Simulation summary

1. OH-terminated amorphous SiO2 (4.1 OH nm⁻²), C atom (in C2H8NSi; bonded to 2 H, N and C) of the adsorbed product of the step O-SiH2(NEt2)* → O-SiH2(NHEt)* + CH2=CH2 (earlier: SiH2(NEt2)2 binds at O-H and loses NEt2 as HNEt2), θ = 0.69 nm⁻²: PBEsol ΔSCF on r2SCAN+rVV10 geometries (remark: not checked against measurements; one small patch, and a learned potential made the glass; the surface is metastable, as it has a lower form; the product may have lower forms) C 1s binding energy shift relative to the C bonded to 2 H, N and C in SiH2(NEt2)2 vapor 0.33 eV